First-principles data

glassy Si-B-O-N (cation ratio Si:B = 81:19, N/(N+O) = 0.06); r2SCAN+rVV10 (remark: a learned potential made the glass); Cahill-Pohl minimum thermal conductivity at 300 K 1.0 W/(m K); high-temperature amorphous limit of thermal conductivity (Cahill–Pohl) 1.2 W/(m K); longitudinal acoustic (LA) sound velocity v<sub>LA</sub> 5.55 km s⁻¹; transverse acoustic velocity 3.37 km s⁻¹
glassy TaZrO<sub>x</sub> (Ta:Zr = 58:42); r2SCAN+rVV10 (remark: a learned potential made the glass); Cahill-Pohl minimum thermal conductivity at 300 K 0.88 W/(m K); high-temperature amorphous limit of thermal conductivity (Cahill–Pohl) 0.96 W/(m K); longitudinal acoustic (LA) sound velocity v<sub>LA</sub> 4.59 km s⁻¹; transverse acoustic velocity 2.47 km s⁻¹
amorphous Ge32As29Se39; r2SCAN+rVV10 (remark: a learned potential made the glass; its conductivities tend to be high); Cahill-Pohl minimum thermal conductivity at 300 K 0.36 W/(m K); high-temperature amorphous limit of thermal conductivity (Cahill–Pohl) 0.37 W/(m K); longitudinal acoustic (LA) sound velocity v<sub>LA</sub> 2.82 km s⁻¹; transverse acoustic velocity 1.56 km s⁻¹
amorphous Si76Zr24 oxynitride with 25% N; r2SCAN+rVV10 (remark: a learned potential made the glass); Cahill-Pohl minimum thermal conductivity at 300 K 1.1 W/(m K); high-temperature amorphous limit of thermal conductivity (Cahill–Pohl) 1.3 W/(m K); longitudinal acoustic (LA) sound velocity v<sub>LA</sub> 6.35 km s⁻¹; transverse acoustic velocity 3.61 km s⁻¹
amorphous Bi58Hf24Ta18 oxide; r2SCAN+rVV10 (remark: a learned potential made the glass); Cahill-Pohl minimum thermal conductivity at 300 K 0.57 W/(m K); high-temperature amorphous limit of thermal conductivity (Cahill–Pohl) 0.60 W/(m K); longitudinal acoustic (LA) sound velocity v<sub>LA</sub> 3.20 km s⁻¹; transverse acoustic velocity 1.72 km s⁻¹
glassy Si:H (28 at.% H, density 2.260 g/cm³); r2SCAN+rVV10 (remark: a learned potential made the glass); Cahill-Pohl minimum thermal conductivity at 300 K 1.2 W/(m K); high-temperature amorphous limit of thermal conductivity (Cahill–Pohl) 1.4 W/(m K); longitudinal acoustic (LA) sound velocity v<sub>LA</sub> 7.33 km s⁻¹; transverse acoustic velocity 4.09 km s⁻¹
glassy Si-Sr-O-N (cation ratio Si:Sr = 75:25, N/(N+O) = 0.67); r2SCAN+rVV10 (remark: a learned potential made the glass); Cahill-Pohl minimum thermal conductivity at 300 K 1.2 W/(m K); high-temperature amorphous limit of thermal conductivity (Cahill–Pohl) 1.4 W/(m K); longitudinal acoustic (LA) sound velocity v<sub>LA</sub> 6.74 km s⁻¹; transverse acoustic velocity 3.74 km s⁻¹
glassy Si-Mg-O-N (cation ratio Si:Mg = 80:20, N/(N+O) = 0.8); r2SCAN+rVV10 (remark: a learned potential made the glass); Cahill-Pohl minimum thermal conductivity at 300 K 1.5 W/(m K); high-temperature amorphous limit of thermal conductivity (Cahill–Pohl) 2.2 W/(m K); longitudinal acoustic (LA) sound velocity v<sub>LA</sub> 9.05 km s⁻¹; transverse acoustic velocity 5.28 km s⁻¹
amorphous Ge28Te62Se10; r2SCAN+rVV10 (remark: a learned potential made the glass; its conductivities tend to be high); Cahill-Pohl minimum thermal conductivity at 300 K 0.24 W/(m K); high-temperature amorphous limit of thermal conductivity (Cahill–Pohl) 0.24 W/(m K); longitudinal acoustic (LA) sound velocity v<sub>LA</sub> 2.19 km s⁻¹; transverse acoustic velocity 1.18 km s⁻¹
glassy BiZrTaO<sub>x</sub> (Bi:Zr:Ta = 55:23:22); r2SCAN+rVV10 (remark: a learned potential made the glass); Cahill-Pohl minimum thermal conductivity at 300 K 0.61 W/(m K); high-temperature amorphous limit of thermal conductivity (Cahill–Pohl) 0.64 W/(m K); longitudinal acoustic (LA) sound velocity v<sub>LA</sub> 3.40 km s⁻¹; transverse acoustic velocity 1.82 km s⁻¹
glassy Ge–Si–Te–Se (22 at.% Ge, 14 at.% Si, 12 at.% Te and 52 at.% Se); r2SCAN+rVV10 (remark: a learned potential made the glass; its conductivities tend to be high); Cahill-Pohl minimum thermal conductivity at 300 K 0.27 W/(m K); high-temperature amorphous limit of thermal conductivity (Cahill–Pohl) 0.27 W/(m K); longitudinal acoustic (LA) sound velocity v<sub>LA</sub> 2.30 km s⁻¹; transverse acoustic velocity 1.24 km s⁻¹
glassy B–C–N (43 at.% B, 28 at.% C and 29 at.% N, density 3.231 g/cm³); r2SCAN+rVV10 (remark: a learned potential made the glass; the glass is under strong stress); Cahill-Pohl minimum thermal conductivity at 300 K 1.9 W/(m K); high-temperature amorphous limit of thermal conductivity (Cahill–Pohl) 5.5 W/(m K); longitudinal acoustic (LA) sound velocity v<sub>LA</sub> 15.0 km s⁻¹; transverse acoustic velocity 9.09 km s⁻¹
glassy As–Sb–Se (27 at.% As, 23 at.% Sb and 50 at.% Se); r2SCAN+rVV10 (remark: a learned potential made the glass; its conductivities tend to be high); Cahill-Pohl minimum thermal conductivity at 300 K 0.27 W/(m K); high-temperature amorphous limit of thermal conductivity (Cahill–Pohl) 0.28 W/(m K); longitudinal acoustic (LA) sound velocity v<sub>LA</sub> 2.30 km s⁻¹; transverse acoustic velocity 1.21 km s⁻¹
glassy Ge–P–Te (39 at.% Ge, 5 at.% P and 56 at.% Te); r2SCAN+rVV10 (remark: a learned potential made the glass; its conductivities tend to be high); Cahill-Pohl minimum thermal conductivity at 300 K 0.30 W/(m K); high-temperature amorphous limit of thermal conductivity (Cahill–Pohl) 0.31 W/(m K); longitudinal acoustic (LA) sound velocity v<sub>LA</sub> 2.59 km s⁻¹; transverse acoustic velocity 1.43 km s⁻¹
glassy SiC (atomic ratio Si:C = 6:94, density 2.103 g/cm³); r2SCAN+rVV10 (remark: a learned potential made the glass); Cahill-Pohl minimum thermal conductivity at 300 K 1.7 W/(m K); high-temperature amorphous limit of thermal conductivity (Cahill–Pohl) 2.8 W/(m K); longitudinal acoustic (LA) sound velocity v<sub>LA</sub> 11.1 km s⁻¹; transverse acoustic velocity 6.49 km s⁻¹
glassy Si-Zr-O-N (cation ratio Si:Zr = 92:8, N/(N+O) = 0.17); r2SCAN+rVV10 (remark: a learned potential made the glass); Cahill-Pohl minimum thermal conductivity at 300 K 1.2 W/(m K); high-temperature amorphous limit of thermal conductivity (Cahill–Pohl) 1.4 W/(m K); longitudinal acoustic (LA) sound velocity v<sub>LA</sub> 6.65 km s⁻¹; transverse acoustic velocity 3.87 km s⁻¹